According to ωB97M-V//r2SCAN+rVV10 with a CCSD(T) cluster correction, the reaction SiCl2(g) → SiCl2* (addition to dangling bonds; one Si atom bonds to the bare site) at a bare Si atom at a step's edge on stepped (0001̄) surface of 4H-SiC (bilayer step height), all other surface sites capped by H (neighbouring Si atom carrying H, lateral cell area 2.62 nm²) (remark: not checked against measurements) has a reaction energy (from the separated reactants to the product) of -1.84 eV.
At the LAK with a full core hole on r2SCAN geometries level, an O atom (neighbours In at 2.05 Å (which has 5 O), In at 2.05 Å (5 O), In at 2.08 Å (6 O)) in amorphous indium-zinc oxide (1:1 In:Zn) (pristine, quenched model 2, 1 eV broadening, energies calibrated against the measured ZnO peak) (remark: such values missed their lab check; a learned potential made the glass) shows an onset of the O K-edge absorption (where the cross-section reaches 0.25 Mb) of 531.64 eV, a centroid of the O K-edge absorption (over 528 to 548 eV) of 538.45 eV, a peak energy of the O K-edge absorption (1st of 3 peaks) of 534.9 eV, a peak energy of the O K-edge absorption (2nd of 3 peaks) of 538.6 eV and a peak energy of the O K-edge absorption (3rd of 3 peaks) of 545.4 eV.